DFT results

trigonal zinc silicon nitride(11-20) [P3m1] (9.1 Å slab) was studied in GGA-PBE (remark: doubtful: it includes the strain energy of another functional's geometry), where its surface energy σ equals 0.86 J/m².